DFT results

| Formula | Space group | Method | Result |
|---|---|---|---|
| CuIn3P2Te2 | P-4m2, #115 | r2SCAN | mass density 5.39 g/cm3; signed distance to the hull of all other phases (positive above) 12 meV/atom; atomisation energy per atom 3.16 eV per atom |
| zinc-blende FeN | - | PBEsol | G 77.9 GPa; elastic modulus 215 GPa |